Calculated properties

CuCrS2 in R3m, (11-20) surface, 6.9 Å film | DFT (LDA) | vacuum work function 4.95 eV
WRu3 in P63/mmc, (0001)-oriented surface, 8.6 Å thick layer | rVV10 | vacuum work function 5.03 eV
FeCoNi2 in P4mm, (110)-oriented surface, 6.9 Å thick layer | DFT-PBEsol | vacuum work function 4.76 eV
body-centered cubic K, (111)-oriented surface, 12.2 Å thick layer | PBE+D2 (remark: doubtful: the k-mesh, or the interpolation on it, may be too coarse) | vacuum work function 2.22 eV [experiment: K (bcc, Im-3m): work function = 2.3 eV (polycrystal, photoelectric)]
Sc3Cd in P63/mmc, (0001)-oriented surface, 10.4 Å thick layer | WC | vacuum work function 3.74 eV
TiNi2Al3 in P-3m1, (10-10) surface, 9.7 Å film | DFT-PBEsol | vacuum work function 4.16 eV
ZrSi, (010) film, about 10 Å thick | revPBE | vacuum work function 3.40 eV
LaGa2 in P6/mmm, (11-20) surface, 10.7 Å film | DFT-PBEsol | vacuum work function 3.88 eV